Calculated properties

Q: What does MS2 give for orthorhombic ordered PbSnSe0.5S0.5Te (Pmm2) (remark: doubtful: the cell and its end members may not have kept one structure)?
A: The PbSnSeTe–PbSnSTe mixing energy (Pmm2 endmembers as reference) is 5.481 meV/atom.